Calculated properties

HSE06 gives V_As near the In₀.₅Ga₀.₅P/GaAs(001) interface, with the In₀.₅Ga₀.₅P pseudomorphic (4.9 Å into the GaAs from interface 1, site bonded to 4 Ga) (remark: one site in one model; a metastable level; the defect moves or rebonds away from this site; not converged with the cell's size; this method missed its lab check) a vertical trap level above E_V of GaAs, charge state -2 → -3 of 0.99 eV, an ionic relaxation energy in charge state -3 after a vertical transition from charge state -2 of 0.28 eV, a vertical trap level above E_V of GaAs, charge state -3 → -2 of 0.57 eV, an ionic relaxation energy in charge state -2 after a vertical transition from charge state -3 of 0.15 eV and a total mass-weighted displacement, -2/-3 of 3.4 amu^½ Å.
HSE06 predicts that an As vacancy near the interface of Al₂O₃ on As-terminated GaAs(001) (6.5 Å into the GaAs from interface 1, the upper As-terminated (001) face of GaAs against Al2O3, at a site bonded to 4 Ga) (remark: one site in one model; a metastable level; not converged with the cell's size; this method missed its lab check; includes rebonding) has a vertical trap level above E_V of GaAs, charge state 0 → -1 of 1.06 eV, an ionic relaxation energy in charge state -1 after a vertical transition from charge state 0 of 0.42 eV, a vertical trap level above E_V of GaAs, charge state -1 → 0 of 0.28 eV, an ionic relaxation energy in charge state 0 after a vertical transition from charge state -1 of 0.37 eV and a total mass-weighted displacement, 0/-1 of 6.9 amu^½ Å.